Calculated properties

AcTh₂ in I4/mmm; isotropic Eliashberg theory in PBEsol; superconducting temperature by isotropic Eliashberg theory 5.9 K
Li₃Cu₂Al in P3̄m1; isotropic Eliashberg theory in PBEsol; superconducting temperature by isotropic Eliashberg theory 0.8 K
CsCl-type ruthenium monosilicide in Pm3̄m; isotropic Eliashberg theory in PBEsol; superconducting temperature by isotropic Eliashberg theory 0.0 K
ordered Hf₀.₅Ti₀.₅N in I4₁/amd; isotropic Eliashberg theory in PBEsol; superconducting temperature by isotropic Eliashberg theory 11.6 K